Computed values

BaTe2O6 in #63, chlorine at the oxygen position, on the 4c site with fractional coordinates (0, 0.73, 0.25) by DD-RSH-CAM => E(−1/+1) - E_VBM 3.45 eV, E_CBM - E(−1/+1) 1.09 eV
hexagonal lanthanum oxide, strontium-yttrium pair (Sr_{La}–Y_{La}) by r²SCAN => E(−1/0) - E_VBM 0.05 eV